{"formula": "(OH + H)/Si(100)-(2×1) (one pair per dimer, all OH on one side of the row)", "case": "F atom (bonded to 2 Si of the surface) of reacted NF3 (split into N (on Si) and 3 × F (on Si)), surface coverage 0.85 nm⁻²", "xc": "r²SCAN+rVV10", "remark": "other products may be lower", "shortest bond length F-Si (to the surface) [Å]": 1.80, "longest bond length F-Si (to the surface) [Å]": 1.82, "height above the adsorbate-free surface's top heavy atom [Å]": -1.6}